First-principles data

Ca2InGa7 (#115) was studied in r²SCAN, where its density of states at the Fermi energy equals 0.20 per eV per atom.
Within r²SCAN, Hf2Zn (#140) is found to have a density of states at the Fermi energy of 0.72 per eV per atom.